Computed values

Compound  Space group  Method  Result
Y₅Se₆  C2/m, #12  r2SCAN+rVV10  mean Bader effective charge QB of Y 1.79 e; mean Bader effective charge QB of Se -1.49 e
AgZn  Cm  r²SCAN  mean Bader effective charge QB of Ag -0.22 e; mean Bader effective charge QB of Zn 0.22 e
Sc₂IrZn  P4/mmm, #123  r²SCAN  mean Bader effective charge QB of Sc 1.56 e; mean Bader effective charge QB of Ir -2.13 e; mean Bader effective charge QB of Zn -0.99 e
C9H10N4O4  P-1  r2SCAN+rVV10  mean Bader effective charge QB of C 0.20 e; mean Bader effective charge QB of H 0.13 e; mean Bader effective charge QB of O -0.50 e; mean Bader effective charge QB of N -0.27 e
BaCa(BO₃)F (BCBF)  Cm, #8  r²SCAN  mean Bader effective charge QB of Ba 1.66 e; mean Bader effective charge QB of Ca 1.61 e; mean Bader effective charge QB of B 2.39 e; mean Bader effective charge QB of O -1.60 e; mean Bader effective charge QB of F -0.85 e
C₂₂H₂₈Cl₆O₂Sn₂  P1̄, #2  r2SCAN+rVV10  mean Bader effective charge QB of Sn 1.94 e; mean Bader effective charge QB of H 0.04 e; mean Bader effective charge QB of C 0.03 e; mean Bader effective charge QB of O -1.12 e; mean Bader effective charge QB of Cl -0.60 e
MnAu6Ga2  C2/c  r²SCAN  mean Bader effective charge QB of Mn 1.06 e; mean Bader effective charge QB of Au -0.42 e; mean Bader effective charge QB of Ga 0.74 e
Ba₂IrZnN  P4/mmm, #123  r2SCAN+rVV10  mean Bader effective charge QB of Ba 1.19 e; mean Bader effective charge QB of Ir -0.39 e; mean Bader effective charge QB of Zn -0.72 e; mean Bader effective charge QB of N -1.27 e
ScZrZn  Cmcm  r²SCAN  mean Bader effective charge QB of Sc 1.39 e; mean Bader effective charge QB of Zr -0.24 e; mean Bader effective charge QB of Zn -1.15 e
PbBiO₂I (lead bismuth oxyiodide)  Cmcm, #63  r²SCAN  mean Bader effective charge QB of Pb 1.32 e; mean Bader effective charge QB of Bi 1.82 e; mean Bader effective charge QB of O -1.24 e; mean Bader effective charge QB of I -0.65 e
RhGa₁₂Al₆  P1̄, #2  r²SCAN  mean Bader effective charge QB of Rh -3.31 e; mean Bader effective charge QB of Ga -0.31 e; mean Bader effective charge QB of Al 1.16 e
HgAlTeI  P3m1, #156  r2SCAN+rVV10  mean Bader effective charge QB of Hg -0.01 e; mean Bader effective charge QB of Al 2.03 e; mean Bader effective charge QB of Te -1.32 e; mean Bader effective charge QB of I -0.71 e
ZrSeSI₂  P1̄, #2  r2SCAN+rVV10  mean Bader effective charge QB of Zr 1.97 e; mean Bader effective charge QB of Se -0.29 e; mean Bader effective charge QB of S -0.62 e; mean Bader effective charge QB of I -0.53 e
KNaV2O6  C2/c  r²SCAN  mean Bader effective charge QB of K 0.88 e; mean Bader effective charge QB of Na 0.90 e; mean Bader effective charge QB of V 2.25 e; mean Bader effective charge QB of O -1.05 e
Ca2N  P-3m1  r2SCAN+rVV10  mean Bader effective charge QB of Ca 1.04 e; mean Bader effective charge QB of N -2.07 e
Ag₇Sb  Fm3̄m, #225  r²SCAN  mean Bader effective charge QB of Ag -0.01 e; mean Bader effective charge QB of Sb 0.09 e
Mn₅Rh₆Si  Immm, #71  r²SCAN  mean Bader effective charge QB of Mn 0.83 e; mean Bader effective charge QB of Rh -0.80 e; mean Bader effective charge QB of Si 0.68 e
RbNa₄Ag₃F₁₂  Im3̄, #204  r²SCAN  mean Bader effective charge QB of Rb 0.91 e; mean Bader effective charge QB of Na 0.90 e; mean Bader effective charge QB of Ag 1.31 e; mean Bader effective charge QB of F -0.70 e
NbMnP  P6̄2m, #189  r²SCAN  mean Bader effective charge QB of Nb 1.12 e; mean Bader effective charge QB of Mn 0.39 e; mean Bader effective charge QB of P -1.51 e
HfTi₃Al₃  P6₃/m, #176  r²SCAN  mean Bader effective charge QB of Hf 0.66 e; mean Bader effective charge QB of Ti 0.59 e; mean Bader effective charge QB of Al -0.81 e
Ba3Sr  Cmcm  r²SCAN  mean Bader effective charge QB of Ba 0.17 e; mean Bader effective charge QB of Sr -0.50 e
La₂CuPtO₆  C2/m, #12  r2SCAN+U  mean Bader effective charge QB of La 2.16 e; mean Bader effective charge QB of Cu 1.24 e; mean Bader effective charge QB of Pt 1.52 e; mean Bader effective charge QB of O -1.18 e
TiBi₂  Fddd, #70  r²SCAN  mean Bader effective charge QB of Ti 1.01 e; mean Bader effective charge QB of Bi -0.51 e
Ba2Sr3Ca5  C2/c  r²SCAN  mean Bader effective charge QB of Ba 0.53 e; mean Bader effective charge QB of Sr 0.37 e; mean Bader effective charge QB of Ca -0.43 e